First-principles data

| compound | space group | method | remark | formation energy [eV/atom] |
|---|---|---|---|---|
| ordered Hg0.5Zn0.5S | #33 | HSE | - | -0.60 |
| LaIrGe | P63/mmc | r²SCAN+SOC | doubtful: it includes the strain energy of another functional's geometry | -0.91 |
| Hg3SSe2 | #36 | SOGGA | - | -0.17 |
| Zr4NiS8 | #12 | PET-OMat-S (machine-learned potential) | - | -1.41 |
| CaFeCoC2 | I-4m2 | HSE | doubtful: it includes the strain energy of another functional's geometry | 0.32 |
| Zr6CO2 | #162 | DFT-LDA | doubtful: it includes the strain energy of another functional's geometry | -1.58 |
| Sc4PtNi2Au | #166 | r²SCAN+rVV10 | doubtful: it includes the strain energy of another functional's geometry | -0.77 |
| ZrMoN2 | #157 | HSE | doubtful: it includes the strain energy of another functional's geometry | -1.07 |